[DFT (r2SCAN)] ZrNi2Zn in P63/mmc: real part of the dielectric function at 633 nm = -3.4, optical dielectric constant (imaginary part, 633 nm) = 17